{"compound": "(001)-oriented InAlTe3 surface", "space_group": "P21/c", "system": "11.1 Å film", "method": "HSE06", "electron affinity [eV]": 4.08}
{"compound": "WMo6", "space_group": "I4/mmm", "system": "Nb substitutional on Mo (NbMo) (site 3 of 3), 16.7% Nb", "method": "optB88-vdW", "density of states within about 0.4 eV of the Fermi level [states/eV per atom]": 0.566}
{"compound": "MgGa2SnN4", "space_group": "I-42m", "system": "vanadium substitutional on Sn, 1 in 4", "method": "HSE06", "theoretical gap between filled and empty levels [eV]": 1.613, "largest spin moment on one atom [μB]": 0.982}
{"compound": "AuAgSn4", "space_group": "C2/m", "method": "LDA", "density of states within about 0.4 eV of the Fermi level [states/eV per atom]": 0.441}
{"compound": "BaCdP2O7", "space_group": "P-1", "method": "HSE06", "theoretical widest gap near the Fermi level [eV]": 5.651, "theoretical gap between filled and empty levels [eV]": 5.651}
{"compound": "Hf2Ge", "space_group": "I4/mcm", "system": "Cu substitutional on Ge (CuGe), 1 in 8", "method": "r2SCAN+SOC", "remark": "doubtful: it includes the strain energy of another functional's geometry", "substitution energy [eV]": 1.98}
{"compound": "Y4RuNi3", "space_group": "P4/mmm", "system": "neutral Y monovacancy (VY) (next to 4 Ni and 4 Ru), 32-atom cell", "method": "HSE06", "density of states within about 0.4 eV of the Fermi level [states/eV per atom]": 0.492}
{"compound": "Zn3CdSTe3", "space_group": "R3m", "method": "SCAN", "remark": "doubtful: it includes the strain energy of another functional's geometry", "energy of mixing from Cd4STe3 and Zn4STe3 in the P-43m structure [meV/atom]": 12.27}
{"compound": "ordered Hg0.5Zn0.5Te", "space_group": "I-42d", "method": "SCAN+rVV10", "volume [Å³/atom]": 30.6}
{"compound": "LaZn2As2", "system": "(10-11) film, about 10 Å thick (on the ordered crystal's own axes), with Ga for the outermost Zn", "method": "PBEsol", "density of states within about 0.2 eV of the Fermi level [states/eV per atom]": 0.261}
{"compound": "Hf2NbMn3", "space_group": "P4/mmm", "method": "PBEsol", "density of states within about 0.4 eV of the Fermi level [states/eV per atom]": 1.042, "spin polarisation near the Fermi level [%]": -9.48, "largest spin moment on one atom [μB]": 0.317}
{"compound": "(100)-oriented ordered W0.5Mo0.5C surface", "space_group": "Imm2", "system": "5.8 Å film", "method": "PET-MAD-S 1.6 (machine-learned potential)", "surface energy [J/m2]": 3.70}